Simulation summary

[r2SCAN] Ag2CuAlF6 (#12): calculated least direct gap = 1.84 eV